DFT results

## GeSb2Te4 (R3m, no. 160), 2D sheet, 1L nanosheet
LDA results
remark: doubtful
E_vac − E_CBM: 4.28 eV

## zinc-blende Si0.5Ge0.5 (F-43m, no. 216), (110)-oriented surface, 15.8 Å thick hydrogen-passivated film
GGA-PBE results
E_vac − E_CBM: 3.55 eV

## Ba2YNbO6 (Fm-3m), (110) surface, 12.0 Å film
r²SCAN results
E_vac − E_CBM: 2.44 eV

## AgLiCl2 (R-3m, no. 166), (11-20)-oriented surface, 7.4-Å-thick slab
GGA-PBE results
E_vac − E_CBM: 3.24 eV

## Al4P2AsSb (R3m), (11-20) surface, 4.1 Å film
r²SCAN results
E_vac − E_CBM: 3.62 eV

## ordered Hf0.75Zr0.25NCl (Cm, no. 8), 2D sheet, layer count 2
optB88-vdW results
E_vac − E_CBM: 4.77 eV

## AlGa2N3 (Imm2, no. 44), (010)-oriented surface, 4.8-Å-thick slab
r²SCAN results
E_vac − E_CBM: 3.97 eV

## ordered In0.5Al0.5P, (11-20) thin film, ≈8-Å-thick layer, film plane {110} in the underlying cubic frame
r²SCAN results
E_vac − E_CBM: 3.99 eV

## B1 AlN, (110)-oriented surface, 11.5-Å-thick slab
LDA results
E_vac − E_CBM: 3.56 eV
lab value: AlN (phase not stated): electron affinity = 1.9 eV (clean surface, approximate)

## Sb2SeTe2 (R3m), sheet, 1 layer
HSE06@PBE results
remark: doubtful
E_vac − E_CBM: 4.34 eV

## rock-salt ScN (Fm-3m, no. 225), (001)-oriented surface, 4.5-Å-thick slab
PW91 results
E_vac − E_CBM: 2.64 eV

## InBr, 2D sheet
GGA-PBE results
E_vac − E_CBM: 2.65 eV

## MoSTe (R3m), sheet, 1 layer
LDA results
remark: doubtful
E_vac − E_CBM: 3.53 eV

## hexagonal diamond Sn (P63/mmc, no. 194), (10-10)-oriented surface, 8.0 Å thick hydrogen-passivated film
GGA-PBEsol results
E_vac − E_CBM: 3.94 eV

## Al2PAs (Pmn21), (110) surface, 6.8 Å film
r²SCAN results
E_vac − E_CBM: 3.76 eV

## ordered W0.5Mo0.5Se2 (Pmmn, no. 59), 2D sheet, layer count 2
PBE+D3(BJ) results
E_vac − E_CBM: 3.84 eV

## NbIr2BiS8 (Pmn21, no. 31), 2D sheet, 1L nanosheet
HSE06 results
remark: doubtful
E_vac − E_CBM: 5.45 eV

## ordered SnSe0.5Te0.5 (R-3m, no. 166), (11-20)-oriented surface, 8.6-Å-thick slab
GGA-PBEsol results
E_vac − E_CBM: 4.03 eV

## vacancy-ordered double perovskite SnCs2Cl6, (110)-oriented surface, 14.6-Å-thick slab
GGA-PBEsol results
E_vac − E_CBM: 4.53 eV

## ordered Ga0.4In0.6As (R3m, no. 160), (11-20)-oriented surface, 8.4-Å-thick slab
LDA results
E_vac − E_CBM: 4.07 eV

## LiOH (P4/nmm, no. 129), 2D sheet, layer count 4
PBEsol+D3(BJ) results
E_vac − E_CBM: 0.96 eV

## 2H-SiC (P63mc), (10-10) surface, 5.3 Å film, hydrogen-capped
r2SCAN+D4 results
E_vac − E_CBM: 1.39 eV

## Ga3NAs2 (Imm2, no. 44), (100)-oriented surface, 5.6-Å-thick slab
GGA-PBEsol results
E_vac − E_CBM: 4.58 eV

## ordered In0.5Ga0.5P0.5Sb0.5 (R3m, no. 160), (11-20)-oriented surface, 6.4-Å-thick slab
r2SCAN+SOC results
E_vac − E_CBM: 4.67 eV